hydroxyl-terminated wurtzite ZnO(0001) with bridging OH at a surface density of 5.6 nm⁻², surface O atom (bonded to 2 H and Zn; donating an H bond to F, donating an H bond to O; 0.5 Å above the adsorbate-free surface's top heavy atom) beside intact adsorbed MoF6, surface concentration Γ = 0.92 nm⁻²
functional: r2SCAN+rVV10
remark: the slab has an unscreened polarization field; partly dissociated, with a bond stretched by over 18%; a bond of the surface opens
shortest bond length O-H: 0.98 Å
longest bond length O-H: 0.99 Å
bond length O-Zn: 2.01 Å
hydrogen-bond length from H to its acceptor (donated to F): 1.69 Å
hydrogen-bond length from H to its acceptor (donated to O): 1.71 Å